Calculated properties

When a pair of substitutional cobalt atoms on the Cu sublattice of Cu [Fm-3m] (108-site supercell, 4.38 Å apart, on lattice sites 4.37 Å apart, sharing 2 host neighbours, parallel moments) is calculated with DFT (r2SCAN) (remark: a lower filling of the d orbitals may be missing), the magnetic moment on the Co atom is 1.88 Bohr magnetons.
We ran HISS on O_i near the SiO2/GaN interface, both polar faces of GaN (0.2 Å into the GaN from interface 1, the Ga face, (0001), of GaN against SiO2, bonded to 4 Ga at charge +2, bonded to 3 Ga at charge -2) (remark: one site in one model; not converged with the cell's size; its depth differs with its charge; the same calculation in HSE06 missed its lab check) and found that its effective correlation energy U_eff at charge state -1 is 0.46 eV.
We ran optB86b-vdW on r2SCAN geometries on scandium impurity atoms dissolved in Ni2Si [Pnma] (rich limits set by the pure elements or spontaneous vacancies, ignoring other compounds) (remark: the same calculation in r2SCAN missed its lab check) and found that its equilibrium activation energy Q for diffusion via Ni vacancies in the Ni-rich limit, measured from its lowest-energy site is 4.17 eV and its equilibrium activation energy for diffusion by the Ni vacancy mechanism, relative to its most stable site (Si-rich limit) is 1.86 eV.
When a Ga antisite on the Zn site paired with an In vacancy defect (Ga_Zn–Vac_In) in InGaZnO4 [P2/m] (with its cations ordered, on the In site with 6 O neighbours at a mean 2.19 Å, net spin 1 μB at charge +1 and 2 μB at charge 0, in a metastable form at charge +1) is calculated with hybrid DFT (HSE06) (remark: may be a broken-symmetry spin state; one charge is never the lowest (negative U); the same atoms are lower as another defect; such values missed their lab check), the effective phonon frequency ħΩ for charge state +1 in the +1/0 configuration coordinate diagram is 26 meV, the Franck–Condon relaxation energy in charge state 0 after a vertical transition from charge state +1 is 1.20 eV, the Huang–Rhys factor for lattice relaxation after the charge-state change +1 → 0, evaluated in charge state 0 is 34 and the effective phonon frequency ħΩ for charge state 0 in the +1/0 configuration coordinate diagram is 31 meV.
When Zn2SnO4 (P4122) with 6.25% of the Zn sites occupied by Ta (1.5×10²¹ cm⁻³) (periodic array of neutral dopants, site beside 6 O, at the undoped r2SCAN lattice, site symmetry 1, no spin-orbit coupling) is calculated with DFT (r2SCAN) (remark: not checked against measurements; its carriers are neither clearly free nor bound), the mean energy of the minority-spin Ta d level in the conduction band relative to the VBM is 4.73 eV, the bottom of the Ta d level in the conduction band in the minority-spin channel, referenced to the valence band maximum is 4.25 eV, the top of the minority-spin Ta d level in the conduction band above the valence band edge is 5.51 eV, the occupancy f of the Ta-d level in the CB (minority spin) is 0.0 % and the on-site Ta contribution to the minority-channel Ta d state in the conduction band is 52 %.
When a C atom (in C5H7O2; bonded to O and 2 C; one of 2 alike) of reacted acetylacetone (enol) (split into C5H7O2 (on Al) and H (on O)) on hydroxylated (1-102) surface of α-Al2O3 with OH coverages of 4.1 nm⁻² (terminal) and 4.1 nm⁻² (bridging) (coverage 0.82 per nm²) is calculated with PBEsol ΔSCF on r2SCAN+rVV10 geometries (remark: not checked against measurements; other products may be lower), the C 1s XPS binding-energy shift w.r.t. C bonded to O and 2 C in gas-phase 2,4-pentanedione (Hacac), bond lengths C-O 1.25 Å and C-C 1.43 to 1.50 Å is -0.68 eV.
We ran HSE06 ΔSCF on r2SCAN geometries on an O atom (neighbours In at 2.08 Å (which has 4 O), In at 2.11 Å (5 O), In at 2.17 Å (6 O)) in amorphous In2O3 (defect-free, quenched sample 7) (remark: not checked against measurements; a learned potential made the glass) and found that its O 1s core-level shift (CLS) from the mean O binding energy in the pristine film is -0.27 eV.
When a Ge-on-Al substitution paired with a Si-on-Al substitution (Ge_Al–Si_Al) in w-AlN (charge +1, spin 1/2, about Cs symmetry, nucleus: Al with 4 N at 1.88 to 1.90 Å, 3.13 Å from the atom with the most spin, mean of 2 alike) is calculated with DD-PBE0 on HSE06 geometries (remark: this charge is never the stable one; the isotropic part lacks core polarization), the ²⁷Al isotropic hyperfine coupling constant is -9.85 MHz and the axial part b of the aluminum-27 hyperfine interaction (A∥ = A_iso + 2b) is 0.36 MHz.
When a V_As–H complex near the interface of Al2O3 with Ga-terminated GaAs(001) (1.7 Å into the GaAs from interface 1, the upper cation-terminated (001) face of GaAs against Al2O3) is calculated with DFT (r2SCAN) (remark: one site in one model; includes a wider rearrangement of the stack; the passivant doesn't stay bonded at the defect; its depth differs with its charge; not checked against measurements), the passivation reaction energy Er (products minus reactants) using H2 molecules as the reference, with the Fermi level halfway between the GaAs band edges is -0.54 eV.
When the reaction N-GaMe2* + NH2 → N-GaMe(NH2)* + Me (ligand's substitution by a radical; following N-H* + GaMe3 → N-GaMe2* + CH4; the grafted Ga is bonded to one N and one NH2 of the surface) on GaN(10-10) surface with every top-layer Ga capped by one NH2 and every top-layer N capped by one H (0.99 nm² cell) is calculated with transition-state theory on r2SCAN+rVV10 (remark: not checked against measurements), the log₁₀ of the first-order rate constant for reaction from the adsorbed state, in s⁻¹, at 300 °C is 3.3.
When magnesium-doped HfO2 in the polar Pca2_1 phase, Mg on 6.25% of cation sites with compensating V_O on 3.12% of O sites ((111) film at -2% biaxial strain, one quasi-random Hf30Mg2O62 cell) is calculated with r2SCAN+rVV10 (remark: not checked against measurements), the theoretical E_gap (counting any defect levels) is 4.3 eV.
We ran HSE06 on r2SCAN geometries on an O atom (bonded to 3 In and 1 Zn; 3.96 Å from the defect) at an O vacancy holding one H (charge -1; as H on metal; the missing O was bonded to 2 In and 1 Ga; nearest metals In at 2.0 Å, Ga at 2.2 Å, In at 2.3 Å, In at 3.4 Å and Ga at 3.6 Å) in a-In–Ga–Zn–O with cation ratio In:Ga:Zn = 3:1:1 (remark: such values missed their lab check; a learned potential made the glass; metals trap two of the electrons, and in HSE06 such forms are almost never as stable as charge +1; the sign means little, as η is near 1) and found that its ¹⁷O NMR quadrupolar coupling parameter C_Q is 2.58 MHz.
When Al(CH3)2Cl(ads) on (Al,Sc)-terminated Al3Sc(111) with Br preadsorbed at 7.7 nm⁻² (1.16 nm² cell) is calculated with rev-vdW-DF2 (remark: this method missed its lab check on clean surfaces; an adsorbed state may be short-lived; it binds differently on the clean surface), the shift in adsorption energy vs. the clean surface (positive if weaker) is 0.94 eV.
When the vapor-phase conversion of PtCl2(CO)2 and Al(C2H5)3 into Pt(C2H5)Cl(CO)2 and Al(C2H5)2Cl by exchange of ligands is calculated with ωB97M-V//ωB97X-D3(BJ) (remark: not checked against measurements), the enthalpy change from reactants to products at 298 K is -124.2 kJ/mol, the molar Gibbs energy change on reaction at 100 °C and a pressure of 1 bar is -126.8 kJ/mol, the molar Gibbs energy change on reaction at 200 °C and a pressure of 1 bar is -127.5 kJ/mol, the molar Gibbs energy change on reaction at 300 °C and a pressure of 1 bar is -128.2 kJ/mol and the molar Gibbs energy change on reaction at 400 °C and a pressure of 1 bar is -128.9 kJ/mol.
We ran DD-r2SCAN on substitutional Bi paired with the F interstitial (Bi_Si–F_i) in diamond cubic Si [Fd-3m] (net spin 0 μB at charge +2 and 1 μB at charge +1) (remark: one charge is never the lowest (negative U); the pair isn't bound at some charges; such values missed their lab check) and found that its vertical defect-to-conduction-band transition energy, initial charge +1 is 0.61 eV and its vertical optical emission energy, defect to valence band, charge +1 before capture is 0.54 eV.
We ran ωB97M-V/SMD//B3LYP-D4 on SiF3–OSiH3 + H2O (aqueous Si–O cleavage, SiO2 cluster model) (4 further explicit waters, in pure water, associative path) (remark: this method missed its lab check) and found that its Gibbs free energy of association of the separated reactants into the reactant complex at 25 °C is 25.7 kJ/mol, its first transition-state free energy referenced to the reactants at infinite separation (silicon–oxygen bond formation, 25 °C) is 31.3 kJ/mol, its ΔG for forming the first intermediate, an adduct, from the separate reactants at 25 °C is 12.0 kJ/mol, its Gibbs free energy of the second intermediate (adduct) relative to the separated reactants at 25 °C is 7.2 kJ/mol, its Gibbs energy ΔG at 25 °C of transition state 3 (silicon–oxygen bond cleavage accompanied by hydrogen transfer) referenced to infinitely separated reactants is 32.4 kJ/mol and its product-complex free energy at 25 °C, referenced to the free reactants is 18.3 kJ/mol.
We ran optB88-vdW//rev-vdW-DF2 on the reaction Mo((CH3)3CN)2(N(CH3)2)2* → Mo((CH3)3CN)2(CH3NCH2)(N(CH3)2)* + H* on Si-terminated tetragonal MoSi2(112) precovered with 3.6 I per nm² (1.65 nm² cell) (remark: the same calculation in rev-vdW-DF2 missed its lab check on clean surfaces' barriers; it binds differently on the clean surface) and found that its ETS(covered) − ETS(clean), both relative to the gas phase is 0.75 eV.
When a Zn atom (bonded to 4 O; 3.67 Å from the defect) at interstitial H (charge -1; as H on metal; nearest metals Zn at 1.6 Å, Zn at 1.6 Å, Zn at 2.6 Å, Zn at 2.7 Å and Zn at 2.9 Å) in amorphous In-Zn-O with In:Zn = 1:5 is calculated with DFT (r2SCAN) (remark: such values missed their lab check; a learned potential made the glass; the structure isn't a minimum in HSE06; usually not the lowest form at this charge; includes a lasting rearrangement of the glass), the ⁶⁷Zn NMR quadrupolar coupling parameter C_Q is 30.8 MHz and the quadrupolar asymmetry is 0.38.
When the breaking of the Ga-Sb bond in a cluster model of GaSb, Ga(OH)2(H2O)-SbH2, on reaction with H3PO4 in the aqueous phase (3 further explicit waters, etchant at 1 mol/L, a path on which the metal first binds the new group) is calculated with r2SCAN-D4/SMD//B3LYP-D4 (remark: this method missed its lab check; in ωB97M-V/SMD it lies below a neighboring minimum, so is no barrier from that side; the vibrations don't confirm a saddle; includes the metal's uptake of water; the metal may hold too few waters), the ΔG(separated reactants → Ga-Sb cleavage TS3) at 25 °C is 5.8 kJ/mol.
When a Ni-on-In substitution (Ni_In) in InAlP2 [P-4m2] (in the growth that favours it most, with chemical potentials relative to the elements of -0.66 eV for Ni and -0.45 eV for In) is calculated with r2SCAN with HSE06 band edges (remark: an unsure finite-size correction; not checked against measurements), the defect formation energy at the valence band maximum (q = -3) is 7.24 eV.
When an additional atom of indium in MoC [P-6m2] (having taken the site of one C, which it pushed off) is calculated with DFT (r2SCAN), the Bader charge on In is 0.24 e, the magnetic moment on the In atom is 0 Bohr magnetons, the trace of the relaxation volume tensor is 22.5 Å³, the d_min(In-C) is 2.10 angstrom and the d_min(In-Mo) is 2.34 angstrom.
When an O atom (neighbours Zn at 2.02 Å (which has 5 O), In at 2.12 Å (6 O), In at 2.12 Å (5 O), In at 2.33 Å (6 O)) in amorphous In-Ga-Zn oxide (In:Ga:Zn = 10:1:1) (defect-free, quenched sample 5, 1 eV broadening, energy scale calibrated to ZnO's measured peak) is calculated with LAK with a full core hole on r2SCAN geometries (remark: such values missed their lab check; a learned potential made the glass), the O K-edge absorption onset at a cross section of 0.25 Mb is 531.58 eV, the O K-edge absorption centroid position in the 528–548 eV window is 538.31 eV, the O K-edge XANES peak energy (peak 1 of 3) is 533.1 eV, the E_peak (O K-edge XAS, 2nd of 3 peaks) is 538.0 eV and the hν at O K-edge XAS peak 3 of 3 is 544.4 eV.
When B migration by the interstitial mechanism in Ni [Fm-3m] (ferromagnetic, at the highest saddle for diffusion in three dimensions, B next to 6 Ni) is calculated with RPBE, the Bader charge on B is 0.11 e, the boron atomic volume V from Bader partitioning is 6.4 Å³, the magnetic moment on the B atom is 0.03 Bohr magnetons and the defect-induced change in the total magnetic moment is -2.6 Bohr magnetons.
We ran DFT (r2SCAN) on a Cr-on-Rh substitution (Cr_Rh) in RhAl [Pm-3m] (rich limits set by the pure elements or spontaneous vacancies, ignoring other compounds) (remark: not checked against measurements) and found that its Cr impurity formation energy in the Rh-rich limit, referenced to bulk Cr is 1.96 eV and its Cr impurity formation energy in the Al-rich limit, referenced to bulk Cr is 0.18 eV.